At the HSE level, Ir on Al's site in wurtzite AlN (P63mc) (charge 0, spin 1, about C3v symmetry, nucleus: Ir with 4 N at 2.06 to 2.07 Å, part of the defect and with the most spin) (remark: transition-metal guests' couplings missed their lab check; much of the isotropic part may be the PAW potential's error; the PAW potential made test molecules' isotropic parts too large; the orbital term is left out, and may be large; the isotropic part lacks core polarization; in a test radical the isotropic part was over 25% off the all-electron value) shows an isotropic ¹⁹³Ir hyperfine coupling a of -61.7 MHz.

At the LAK ΔSCF on r2SCAN geometries level, a Ga atom (neighbours O at 1.80, 1.84, 1.87 and 1.88 Å; nearest metal Ga at 2.93 Å; 2.28 Å from the defect) at interstitial H (charge +1; as a hydroxyl; nearest metals Ga at 2.3 Å, Ga at 2.4 Å, Ga at 2.6 Å, Ga at 3.3 Å and Ga at 3.3 Å) in amorphous Ga-Zn oxide (Ga:Zn = 2:1) (remark: not checked against measurements; a learned potential made the glass; without the cell's charged background, about 0.2 eV higher per unit of positive charge) shows a Ga 2p core-level shift (CLS) from the mean Ga binding energy in the pristine film of 0.08 eV.

At the RPBE level, W diffusion along the Σ7 (21-30)[0001] symmetric tilt grain boundary in hcp Ru (remark: the same calculation in r2SCAN missed its lab check) shows an Arrhenius activation energy for diffusion along [0001], including any point-defect formation term of 2.51 eV and an Arrhenius activation energy for diffusion along [45̄10], including any point-defect formation term of 3.48 eV.

According to r²SCAN, wurtzite GaN with Cr on 25% of the cation sites (stress-free, one quasi-random Ga36Cr12N48 cell) (remark: not checked against measurements) has a cell parameter a of 3.199 Å and a c-axis lattice constant of 5.167 Å.

According to PBEsol on rescaled r2SCAN geometries, (111) cleavage through a layer of interstitial H in Cu (#225) (2.01 H atoms/nm² (1 per 9 primitive surface cells), charge-neutral supercell, cleaved between atomic layers 2.06 Å apart) (remark: not checked against measurements) has a W_sep(with H) − W_sep(pure) per H atom for rigid cleavage of -0.57 eV, a peak cohesive stress in unrelaxed cleavage, approximated by the stress at r2SCAN's peak-stress opening of 22.9 GPa and a relative shift of the maximum traction from the pure-crystal value, estimated at the opening of maximum traction in r2SCAN of -3.4 %.

According to PBEsol + Kubo-Greenwood, antisite disorder in TiSi (Pnma) (long-range order parameter 0.50, where 1 is ordered and 0 random, begun with parallel moments, atoms at rest, averaged over directions, two spin channels in parallel) (remark: not checked against measurements; spin mixing could raise it; the lattice partly rebuilt itself on relaxing; a cell changed shape, which a film might not allow; relaxed without spin) has a residual electrical resistivity of 187 μΩ-cm.

According to ωB97M-V//ωB97X-D3(BJ), the gas-phase protolysis Ru(CH2CHCH2)2(cod) + CH3OH → Ru(CH2CHCH2)(CH3O)(cod) + CH3CHCH2 (cod: 1,5-cyclooctadiene) has an Eckart tunnelling correction κ for the highest-energy TS at 100 °C of 2.4, an Eckart tunnelling correction κ for the highest-energy TS at 200 °C of 1.7, an Eckart tunnelling correction κ for the highest-energy TS at 300 °C of 1.4 and an Eckart tunnelling correction κ for the highest-energy TS at 400 °C of 1.3.

According to HSE06 ΔSCF on r2SCAN+rVV10 geometries, a C atom (bonded to 3 H and N; one of 8 alike) of intact adsorbed Zr(NMe2)4 on OH/4H-SiC(0001) (1 OH on every top-layer Si) (adsorbate coverage of 1.02 per nm²) (remark: its lab check passed, but had no case like this; an idealized termination; at best metastable, as a reacted form is lower) has an EB(C 1s) (adsorbate-free surface E_vac = 0, calibrated to one experimental line) of 290.31 eV and a ΔBE(C 1s) vs. the substrate peak of 2.46 eV.